Simulation summary

| crystal | space group | case | functional | density of states within about 0.2 eV of the Fermi level [states/eV per atom] |
|---|---|---|---|---|
| HfNbO₄ | P4̄m2, No. 115 | at p = 15 GPa | revPBE | 0.660 |